{"formula": "amorphous SiO2 after drying, with 1.4 free OH/nm² and exposed, strained Si centers", "case": "surface O atom (bonded to Si, and to Hf of the adsorbate; 0.3 Å below the adsorbate-free surface's top heavy atom; one of 2 alike) beside reacted Hf(OMe)4 (split into C3H9HfO3 (on O and Si) and CH3O (on Si)), surface coverage 0.69 nm⁻²", "xc": "PBEsol ΔSCF on r²SCAN+rVV10 geometries", "remark": "its lab check passed, but had no case like this; one small patch, and a learned potential made the glass; the surface is metastable, as it has a lower form; other products may be lower", "O 1s core ionization energy (relative to the vacuum level of the surface with no adsorbate, calibrated using one experimental peak) [eV]": 536.33, "O 1s binding energy shift relative to the substrate peak [eV]": -1.84}